Simulation summary

We ran r²SCAN on a Li-for-Pd substitution (Li_Pd) (11-fold site) in Pd2Ge in P31m (1/18 substitution) and found that its substitution energy E_sub is -0.35 eV. We ran r²SCAN on a neutral Ir-on-Bi antisite in IrAgBi2O8 in P2/m, #10 (pure-element reservoirs, 24-atom supercell) and found that its E_form is 0.88 eV.